[optB88-vdW//rev-vdW-DF2] CH3NH2* on Si-terminated TiSi(210) (cell axes b < c < a) (remark: the same calculation in rev-vdW-DF2 missed its lab check on binding energies): harmonic ΔG_ads at 200 °C, 10 Pa = -0.16 eV, harmonic ΔG_ads at 300 °C, 10 Pa = 0.08 eV, harmonic ΔG_ads at 400 °C, 10 Pa = 0.32 eV